Computed values

Crystal & Space group & Functional & Remark & K/μ & Longitudinal sound velocity [km s⁻¹] & Shear sound velocity [km s⁻¹] & Debye sound velocity v$_D$ [km s⁻¹] & Debye temperature T$_D$ [K] & Glass limit of κ$_{lat}$ [W m-1 K-1] \\
\hline
Fe$_5$Ge$_2$ & #12 & r²SCAN & metallic, and in good metals electrons carry most of the heat & 2.59 & 5.19 & 2.62 & 2.94 & 377 & 1.1 \\
Al$_3$CuNiCoZr$_3$ & #174 & r²SCAN & metallic, and in good metals electrons carry most of the heat & 1.80 & 6.26 & 3.53 & 3.93 & 464 & 1.2 \\
CoBiF$_6$ & #2 & r2SCAN+U & - & 1.08 & 2.81 & 1.81 & 1.98 & 241 & 0.60 \\
HfLa$_2$CaO$_6$ & #14 & r²SCAN & - & 2.10 & 5.84 & 3.15 & 3.52 & 430 & 1.1 \\